Tl6NbAsSe8 in P-43m, #215 was studied in LAK (remark: doubtful: it includes the strain energy of another functional's geometry), where its enthalpy of mixing ΔH_mix from the I-43m end members Tl3AsSe4 and Tl3NbSe4 equals 2.953 meV per atom.